Calculated properties

1. amorphous InGaZnO4 cooled from the melt at 270 K/ps, O atom (bonded to 1 In, 1 Ga and 1 Zn; 2.32 Å from the defect) at an O vacancy holding two H (charge 0; as two H on metals; the missing O was bonded to 2 Ga and 1 Zn; nearest metals Zn at 1.8 Å, Ga at 2.0 Å, Ga at 2.2 Å, In at 3.6 Å and Zn at 3.7 Å): r2SCAN (remark: not checked against measurements; a learned potential made the glass; includes a lasting rearrangement of the glass; with the core hole its sign may differ) initial-state O 1s binding-energy shift (relative to its element's mean in the defect-free film) 0.12 eV, initial-state O 1s binding-energy shift (relative to the same atom without the defect) 0.28 eV
2. glassy In2O3, O atom (bonded to 4 In; 2.61 Å from the defect) at an O vacancy holding one H (charge -1; as H on metal; the missing O was bonded to 3 In; nearest metals In at 1.4 Å, In at 1.9 Å, In at 2.3 Å, In at 3.1 Å and In at 3.8 Å): r2SCAN (remark: not checked against measurements; a learned potential made the glass; metals trap two of the electrons, and in HSE06 such forms are almost never as stable as charge +1; without the cell's charged background, about 0.2 eV higher per unit of positive charge; with the core hole its sign may differ) initial-state O 1s binding-energy shift (relative to its element's mean in the defect-free film) 0.11 eV, initial-state O 1s binding-energy shift (relative to the same atom without the defect) -0.14 eV
3. amorphous In-Zn-O with In:Zn = 1:1, O atom (bonded to 1 In and 3 Zn; 3.10 Å from the defect) at an O vacancy holding one H (charge +1; as H on metal; the missing O was bonded to 1 In and 3 Zn; nearest metals Zn at 1.9 Å, In at 1.9 Å, Zn at 2.1 Å, Zn at 2.6 Å and Zn at 3.3 Å): r2SCAN (remark: not checked against measurements; a learned potential made the glass; without the cell's charged background, about 0.2 eV higher per unit of positive charge; with the core hole its sign may differ) initial-state O 1s binding-energy shift (relative to its element's mean in the defect-free film) 0.09 eV, initial-state O 1s binding-energy shift (relative to the same atom without the defect) 0.08 eV
4. a-InGaZnO (In:Ga:Zn = 1:2:1), O atom (bonded to 3 Ga; 3.76 Å from the defect) at interstitial H (charge -1; as a hydroxyl; nearest metals Zn at 2.4 Å, Ga at 2.5 Å, Zn at 2.6 Å, Ga at 2.7 Å and Zn at 2.7 Å): r2SCAN (remark: not checked against measurements; a learned potential made the glass; it may ionize in a larger cell; metals trap two of the electrons, and in HSE06 such forms are almost never as stable as charge +1; without the cell's charged background, about 0.2 eV higher per unit of positive charge; with the core hole its sign may differ) initial-state O 1s binding-energy shift (relative to its element's mean in the defect-free film) 0.26 eV, initial-state O 1s binding-energy shift (relative to the same atom without the defect) -0.07 eV
5. a-InGaZnO (In:Ga:Zn = 4:2:3), O atom (neighbours Ga at 1.88 Å (which has 4 O), Zn at 1.97 Å (4 O), Zn at 2.08 Å (4 O), In at 2.18 Å (6 O)), non-defective cell, melt-quench realization 5: r2SCAN (remark: not checked against measurements; a learned potential made the glass) initial-state O 1s binding-energy shift (relative to its element's mean in the defect-free film) 0.28 eV